Task: estimate the r²SCAN result for LaAuO2 [R-3m, No. 166].
Answer: rigidity modulus 20 GPa and Young's modulus E 55 GPa

Task: estimate the r²SCAN result for In3O [P-3m1].
Answer: net magnetization 0.00 μ_B/atom